1. ThHgSbP [P3m1]: r²SCAN ion-clamped dielectric constant (r²SCAN) 16.85
2. KLaF₄ [P4/mmm]: r²SCAN ion-clamped dielectric constant (r²SCAN) 2.22
3. tetragonal LaBiOS₂: r²SCAN ion-clamped dielectric constant (r²SCAN) 11.68
4. SrAlSiH [P3m1]: r²SCAN ion-clamped dielectric constant (r²SCAN) 11.35
5. CsSb₂Br₇ [I4/mmm]: r²SCAN ion-clamped dielectric constant (r²SCAN) 10.15
6. Cs₂PtP₂ [Cmcm]: r²SCAN ion-clamped dielectric constant (r²SCAN) 6.56
7. Na₂TlGe₃Cl₉ [P3c1]: r²SCAN ion-clamped dielectric constant (r²SCAN) 3.37
8. NaBeP [P6₃/mmc]: r²SCAN ion-clamped dielectric constant (r²SCAN) 6.55
9. NaIrS₂ [Fd-3m]: r²SCAN ion-clamped dielectric constant (r²SCAN) 8.83
10. sulvanite-type Cu₃NbTe₄: r²SCAN ion-clamped dielectric constant (r²SCAN) 9.43
11. Ba₃Sc₂O₅Cl₂ [I4/mmm]: r²SCAN ion-clamped dielectric constant (r²SCAN) 3.85
12. pyrite-type PtN₂: r²SCAN ion-clamped dielectric constant (r²SCAN) 17.88
13. YAgS2 [Pnma]: r²SCAN ion-clamped dielectric constant (r²SCAN) 6.28
14. GaRh₃O₆ [R3]: r²SCAN ion-clamped dielectric constant (r²SCAN) 10.14
15. K₄S₃Cl₂ [Cmc2₁]: r²SCAN ion-clamped dielectric constant (r²SCAN) 3.02
16. Ca₄CdO₅ [I4/m]: r²SCAN ion-clamped dielectric constant (r²SCAN) 3.85
17. La₂AlO₃N [I4mm]: r²SCAN ion-clamped dielectric constant (r²SCAN) 5.42
18. PbBrF [P4/nmm]: r²SCAN ion-clamped dielectric constant (r²SCAN) 4.92
19. SrO2 [Pnma]: r²SCAN ion-clamped dielectric constant (r²SCAN) 3.07
20. AcBr2Cl [Cmcm]: r²SCAN ion-clamped dielectric constant (r²SCAN) 3.61
21. weberite-type La₃TaO₇: r²SCAN ion-clamped dielectric constant (r²SCAN) 4.48
22. SrCeO3 [Pnma]: r²SCAN ion-clamped dielectric constant (r²SCAN) 4.76
23. Mg₂Ga₂O₅ [P2₁]: r²SCAN ion-clamped dielectric constant (r²SCAN) 2.90
24. monoclinic K₂TeBr₆ [P2₁/c]: r²SCAN ion-clamped dielectric constant (r²SCAN) 3.91